DFT results

scheelite-type BaWO4 by PBEsol+U -> calculated largest eigenvalue gap in the neighborhood of the Fermi level 4.701 eV, calculated energy separation between the highest filled and lowest empty states 4.701 eV
V3W [Fm-3m, #225], (110) slab, 6.4 Å thick film by DFT-r2SCAN -> electronic density of states near the Fermi level (within about 0.2 eV) 1.347 states/eV per atom
Ba2MgGa4Al3 [P-4m2], neutral Ba vacancy, 30-atom cell, from the pure elements by r2SCAN+SOC (remark: doubtful: it includes the strain energy of another functional's geometry) -> formation enthalpy 3.5 eV
Zr2Zn3 [Fdd2, #43] by optPBE-vdW (remark: doubtful: it includes the strain energy of another functional's geometry) -> ΔH_f -0.2 eV/atom
Ca2AuO2Br [R-3m], (11-20) surface, 7.5 Å film by HISS+SOC -> calculated direct band gap 3.948 eV
L21 HfCu2Al, neutral copper vacancy, 32-atom simulation cell by HSE12s -> electronic density of states near the Fermi level (within about 0.4 eV) 0.243 states/eV per atom
ScMnF5 [C2/c, #15], neutral copper interstitial, 28-atom simulation cell by AM05+U -> total magnetic moment per cell 19 μB, largest local magnetic moment (spin contribution) 4.722 μB
Ti5Pd [P4/mmm, #123] by DFT-PBEsol -> electronic density of states near the Fermi level (within about 0.4 eV) 1.272 states/eV per atom